Computed values

B2NiTi2 (Cmmm, orthorhombic), compare: mixture by LDA => volume in the local-density approximation 10.01 Å^3/atom, energy of formation ΔE_f (DFT-LDA) -0.824 eV/atom, maximum local magnetic moment (LDA) 0.00 μ_B
BiSeY2 (P63/mmc, hexagonal), compare: mixture by LDA => volume in the local-density approximation 26.01 Å^3/atom, energy of formation ΔE_f (DFT-LDA) -1.435 eV/atom
Ca2SSi3 (R-3m, rhombohedral), compare: mixture by LDA => volume in the local-density approximation 21.08 Å^3/atom, energy of formation ΔE_f (DFT-LDA) -0.970 eV/atom
GaSiTh (I41md, tetragonal), compare: mixture by LDA => volume in the local-density approximation 20.39 Å^3/atom, energy of formation ΔE_f (DFT-LDA) -0.636 eV/atom
Ag3GaI4 (Cm, monoclinic), compare: mixture by LDA => volume in the local-density approximation 30.92 Å^3/atom, energy of formation ΔE_f (DFT-LDA) -0.153 eV/atom
Ba3S2Te (Pnma, orthorhombic), compare: mixture by LDA => volume in the local-density approximation 33.87 Å^3/atom, energy of formation ΔE_f (DFT-LDA) -2.031 eV/atom
As4CdCu3 (I-42m, tetragonal), compare: mixture by LDA => volume in the local-density approximation 20.06 Å^3/atom, energy of formation ΔE_f (DFT-LDA) 0.277 eV/atom